Computed values

[r2SCAN+D3(BJ)-ATM] Sc4AlInN6 (Pm, No. 6) (remark: doubtful): orientationally averaged electronic relative permittivity εr,∞ = 8.044
[DFT (PBEsol)] In2AlP2As (P3m1) (remark: doubtful): orientationally averaged electronic relative permittivity εr,∞ = 11.35, zero-frequency electronic refractive index (directional average) = 3.368
[DFT (PBE)] K2AlBZrO6 (R3m, No. 160): orientationally averaged electronic relative permittivity εr,∞ = 3.203, zero-frequency electronic refractive index (directional average) = 1.790, extraordinary minus ordinary refractive index = -0.139
[DFT (PBE)] Al4PAs3 (Cm): orientationally averaged electronic relative permittivity εr,∞ = 9.175, zero-frequency electronic refractive index (directional average) = 3.029
[DFT-LDA] Sc2AlInN4 (Pmm2): orientationally averaged electronic relative permittivity εr,∞ = 8.457, zero-frequency electronic refractive index (directional average) = 2.908
[DFT (PBE)] CaMgF4 (P4/mmm, No. 123): orientationally averaged electronic relative permittivity εr,∞ = 2.208, zero-frequency electronic refractive index (directional average) = 1.486, extraordinary minus ordinary refractive index = 0.007
[r2SCAN+D3(BJ)] InGa2Al3N6 (P31m, No. 157): orientationally averaged electronic relative permittivity εr,∞ = 4.968, zero-frequency electronic refractive index (directional average) = 2.229, extraordinary minus ordinary refractive index = 0.045
[DFT-LDA] Sn3SiC4 (P-43m): orientationally averaged electronic relative permittivity εr,∞ = 8.935, zero-frequency electronic refractive index (directional average) = 2.989, extraordinary minus ordinary refractive index = 0.000
[DFT (PBEsol)] ScAl2InO6 (R3, No. 146): orientationally averaged electronic relative permittivity εr,∞ = 4.214, zero-frequency electronic refractive index (directional average) = 2.053, extraordinary minus ordinary refractive index = -0.071
[DFT (PBEsol)] Li3Al2GaO6 (C2/m): orientationally averaged electronic relative permittivity εr,∞ = 3.778
[DFT (PBE)] zinc silicon nitride (P21/c, No. 14): orientationally averaged electronic relative permittivity εr,∞ = 4.975, zero-frequency electronic refractive index (directional average) = 2.231 [experiment: ZnSiN2 (Pna21): refractive index = 2.18 (film, at 676.4 nm, in the basal plane, TM guided mode, assumed to be n_y)]